Task: estimate the r2SCAN+D3(BJ) result for a substitutional Si impurity at the Bi site (site 1 of 3) in Bi3InSe6 (#8) (1 in 9).
Answer: total spin magnetic moment of the cell 1 Bohr magnetons and maximum atom-resolved spin moment 0.267 Bohr magnetons

Q: What does TM give for a (100) slab of CaCuP2 (#63) (10.2 Å film) (remark: doubtful: it includes the strain energy of another functional's geometry)?
A: The specific surface energy is 1.06 J/m^2.

Q: What does r2SCAN give for As substituting for Sn in Ca4ZnSn2 (R-3m) (1 in 8)?
A: The maximum atom-resolved spin moment is 0.046 Bohr magnetons.

Q: What does rev-vdW-DF2 give for a neutral Al self-interstitial in HfCrAlC (#187) (32-atom cell)?
A: The DOS near E_F (about ±0.4 eV) is 0.555 states/eV per atom, the spin polarization near E_F is 19.54 % and the maximum atom-resolved spin moment is 1.635 Bohr magnetons.

Q: What does PET-MAD-S 1.6 (machine-learned potential) give for a (10-11) slab of RaCd2Sb2 (#164) (11.1 Å film)?
A: The specific surface energy is 0.36 J/m^2.

Task: estimate the PBEsol result for MgPb2S3 (#164).
Answer: formation energy from the elements -0.82 eV atom⁻¹

Q: What does HSE06 give for a neutral vacant Te site (site 5 of 6) in a sheet of BiIn2SbTe6 (20-atom cell)?
A: The calculated largest energy gap near the Fermi level is 0.621 eV and the calculated energy gap between occupied and unoccupied states is 0.621 eV.

Q: What does r2SCAN give for the (110) surface of Sc4ZrZn (P4/mmm) (6.8 Å film)?
A: The mean nearest-neighbour (NN) spacing is 2.939 Å, the film thickness (nucleus to nucleus) is 4.553 Å and the minimum interatomic distance is 2.812 Å.

Q: What does MACE-MPA-0 (machine-learned potential) give for MnIrCoSi (#44)?
A: The bulk modulus B_0 is 227 GPa.

Task: estimate the MACE-MPA-0 (machine-learned potential) result for InGa2Sb3 (C2221).
Answer: isotropic shear modulus μ (Hill approximation) 16.55 GPa, E_VRH 44.31 GPa, ν_VRH 0.339, polycrystalline P-wave velocity 3.170 km/s, aggregate shear-wave velocity V_S 1.566 km/s and θ_D from elastic constants 178.1 K

Task: estimate the r2SCAN result for a neutral As vacancy (site 2 of 7) in In4GaAl2As7 (R3m) (42-atom cell, from the pure elements) (remark: doubtful).
Answer: ΔE_f 3.21 eV

Q: What does EAM (force field) give for Zr2AgAl (#139) (remark: without LO-TO splitting)?
A: The ω_max(Γ) is 234 cm-1.

Q: What does r2SCAN give for Si substituting for Sb in Sc2Ti2BiSb (I4mm) (1 in 5)?
A: The lattice parameter a is 4.060 Å, the lattice constant c is 15.47 Å, the ⟨d_NN⟩ (dopant site, 9-fold coordination) is 2.769 Å and the volume change per atom is -1.217 %.

Q: What does LDA give for a (11-20) slab of Hf4C3 (#166) (8.2 Å film)?
A: The E_vac − E_F is 3.23 eV.

Task: estimate the PBEsol result for a (10-10) slab of Ba2Ag (#164) (4.1 Å film).
Answer: specific surface energy 0.50 J/m^2

Q: What does HSE06 give for a (110) slab of K2NiO2 (#139) (8.3 Å film)?
A: The calculated E_g is 3.82 eV.

Task: estimate the MACE-MPA-0 (machine-learned potential) result for a neutral vacant Sr site in SrCuSi3 (#107) (25-atom cell, from the pure elements).
Answer: ΔE_f 2.62 eV

Task: estimate the HISS+SOC result for ordered Mg0.5Cd0.5Se (#8).
Answer: calculated E_g 2.71 eV

Task: estimate the PET-OMat-S (machine-learned potential) result for a substitutional In impurity at the Al site (site 2 of 3) in ordered Ga0.5Al0.5P (#5) (1 in 9).
Answer: ΔE_sub 0.93 eV

Q: What does HSE06 give for a substitutional Al impurity at the Si site in Fe5B2Si (#69) (1 in 4) (remark: doubtful: it includes the strain energy of another functional's geometry)?
A: The ΔE_sub is 0.78 eV.

Q: What does AM05 give for a (110) slab of cesium hexachlororuthenate(IV) (#225) (10.7 Å film)?
A: The maximum atom-resolved spin moment is 1.388 Bohr magnetons.

Q: What does PBEsol give for a (100) slab of KRh2As2 (#139) (7.9 Å film)?
A: The calculated E_g is 0.00 eV.

Task: estimate the r2SCAN result for a (100) slab of Sr2HfS4 (#55) (14.6 Å film).
Answer: IP 5.32 eV

Q: What does r2SCAN give for the (010) surface of Bi2Te2Se (P21/m) (10.8 Å film) (remark: doubtful: the cell's symmetry or starting geometry may have kept it from a lower structure)?
A: The conduction band minimum below the vacuum level is 4.80 eV.